Calculated properties

Q: What does r2SCAN+U give for cobalt(IV) fluoride (Cmce)?
A: The volume per atom is 12.4 A^3/atom.

Q: What does r2SCAN give for TiVS₂ (P-3m1)?
A: The volume per atom is 15.5 A^3/atom.

Task: estimate the r2SCAN+rVV10 result for dilithium carbonate (C2/m).
Answer: crystal density 2.07 g/cc, energy relative to competing phases 46 meV atom⁻¹ and E_coh 5.25 eV per atom
Experiment gives Li2CO3 (monoclinic, C2/c) a density of 2.11 g/cm³ (298 K).

Q: What does r2SCAN give for Mg₃ZrCu₂ (P4/nmm)?
A: The formation enthalpy is -0.07 eV per atom.

Task: estimate the r2SCAN result for Ag3ReO5 (R-3).
Answer: formation enthalpy -0.86 eV per atom

Q: What does r2SCAN+rVV10 give for RbAu₃S₂ (Cmcm)?
A: The magnetization M is 0.00 μ_B/atom.

Task: estimate the r2SCAN+U result for ScMoI2Cl4 (Pmma).
Answer: theoretical lowest direct bandgap 1.55 eV

Q: What does r2SCAN+rVV10 give for Mn₅P₂Se₂ (P6₃mc)?
A: The formation enthalpy is -0.69 eV per atom.

Q: What does r2SCAN+rVV10 give for BeSiO2(OH)2 (P21)?
A: The formation enthalpy is -2.25 eV per atom.

Q: What does r2SCAN give for ZnCrF6 (R-3)?
A: The theoretical band gap is 0.66 eV.

Task: estimate the r2SCAN+U result for Na2CuNiO4 (P2/m).
Answer: volume per atom 10.4 A^3/atom

Q: What does r2SCAN give for Ni₁₁Ga₉ (P4/m)?
A: The shear modulus G is 44 GPa and the elastic modulus is 122 GPa.

Task: estimate the r2SCAN result for Mn2Ge (P63/mmc).
Answer: formation enthalpy -0.15 eV per atom

Q: What does PBE give for vacancy-ordered double perovskite Cs2MoCl6 (Fm-3m)?
A: The crystal density is 3.21 g/cc, the energy relative to competing phases is -53 meV atom⁻¹, the E_coh is 3.32 eV per atom and the DOS at E_F is 1.20 per eV per atom.

Q: What does r2SCAN give for NaNbO3 (R3c)?
A: The high-frequency dielectric constant ε_∞ (r2SCAN) is 4.67.

Task: estimate the r2SCAN+rVV10 result for K₃Li₂Be₆F₁₇ (R3) (orbitals: Be F K Li).
Answer: layer exfoliation energy 11.0 meV/Å², Be s-projected share of the highest occupied states of the isolated monolayer 0.0 %, proportion of beryllium p states at the top of the valence band of a free-standing single layer 1 %, F s-projected share of the highest occupied states of the isolated monolayer 0.0 %, proportion of fluorine p states at the top of the valence band of a free-standing single layer 99 % and K s-projected share of the highest occupied states of the isolated monolayer 0.0 %

Q: What does r2SCAN give for Sc5ZnGa2 (R-3m)?
A: The theoretical band gap is 0.00 eV.

Q: What does PBE give for CoOsO₄ (I-4)?
A: The formation enthalpy is -0.83 eV per atom.

Q: What does r2SCAN give for GeCl4 (P21/c)?
A: The ε_∞ is 2.60.

Q: What does PBEsol+DMFT at 600 K with a fixed double counting give for KCo₄S₄ (Cmmm) (double counting: fixed, kelvin: 600)?
A: The relative DMFT spectral weight of the magnetic ions at the poorer gap edge (taken as 0 for no gap or a gap set by a wide band) is 0.0 %.

Task: estimate the r2SCAN result for Pd₂PtCu (P4/mmm).
Answer: formation enthalpy -0.09 eV per atom

Q: What does r2SCAN give for Mn₂Co₂RhAs (P-3m1)?
A: The volume per atom is 12.5 A^3/atom.

Q: What does r2SCAN give for CsLuHfO4 (P21/m)?
A: The crystal density is 6.89 g/cc, the energy relative to competing phases is 33 meV atom⁻¹ and the E_coh is 6.57 eV per atom.

Task: estimate the r2SCAN+rVV10 result for NaPdBr₃ (R-3).
Answer: magnetization M 0.00 μ_B/atom